Simulation summary

1. Ti4Ag3Au5 in I4mm, No. 107: MS0 (remark: doubtful: the average over energy may be far from the value at the Fermi level itself, and can even change the other way) electronic DOS in a window of about ±0.4 eV centered on the Fermi energy 0.395 states/eV per atom